Simulation summary

compound  symmetry  theory  VBM depth below vacuum [eV]
tetragonal YZnAsO(102) slab  P4/nmm  r2SCAN+rVV10  3.91